YGe (001) (I4$_{1}$/amd, #141), thickness t = 16.0 Å by DFT (PBEsol) -> density of states within about 0.2 eV of the Fermi level 0.688 states/eV per atom
awaruite (FeNi$_{3}$), substitutional Pt on the Fe site, 1/8 substitution by AM05 -> density of states within about 0.4 eV of the Fermi level 0.979 states/eV per atom, spin polarisation near the Fermi level -57.46 %, net spin moment of the cell 35.02 μB, largest spin moment on one atom 2.898 μB